Calculated properties

compound  symmetry  case  functional  remark  result
Hf$_{2}$PtGa$_{2}$  No. 12  (001) slab, film thickness 8.6 Å  WC  -  electron work function 4.00 eV
MgScSe2  P-3m1  N substituting for Se (next to 3 Mg and 3 Sc), 1 in 18  r²SCAN  -  near-Fermi-level density of states (DOS, window half-width ≈ 0.4 eV) 0.313 states/eV per atom
rhombohedral Al4C3  -  Bi-on-Al substitution (site 1 of 2), 1 in every 28 substituted  SOGGA  -  substitution energy 6.22 eV
Ta$_{2}$RuAl$_{3}$  No. 194  neutral missing Ru atom (V$_\text{Ru}$), 36-atom supercell, elemental reference states  HSE  doubtful: it includes the strain energy of another functional's geometry  formation energy E$_{f}$ 2.81 eV
BaSr$_{3}$Ni$_{2}$H$_{8}$  No. 38  -  r²SCAN  -  heat of formation -0.44 eV atom⁻¹
In5P2As3  I-4m2  (100) surface, 6.4 Å film  r²SCAN  -  ionization energy 5.19 eV
Y$_{6}$PdCu$_{5}$  No. 65  Pt substituting for Cu (Pt$_\text{Cu}$) (site 2 of 3), 1 in every 15 substituted  r²SCAN  -  near-Fermi-level density of states (DOS, window half-width ≈ 0.4 eV) 0.620 states/eV per atom
NiAl  I41/amd  Cu substituting for Ni, 1 in 18  HSE  -  near-Fermi-level density of states (DOS, window half-width ≈ 0.4 eV) 0.167 states/eV per atom
AgZnBi  No. 12  Cu substituting for Zn (Cu$_\text{Zn}$), 1 in every 8 substituted  r²SCAN  -  substitution energy 0.16 eV
SrPtPdO$_{6}$  No. 149  (11-20) slab, film thickness 5.2 Å  HSE  doubtful: this k-mesh is coarse for a metal  E$_{vac}$ − E$_{CBM}$ 5.66 eV
Si$_{2}$GeSn  No. 40  (100) slab, 8.0 Å slab, dangling bonds saturated with H  TPSS  -  E$_{vac}$ − E$_{CBM}$ 3.56 eV
hexagonal Ta$_{2}$N  No. 162  (10-11) slab, film thickness 6.7 Å  r²SCAN+SOC  doubtful: it includes the strain energy of another functional's geometry  surface energy 3.04 J/m^2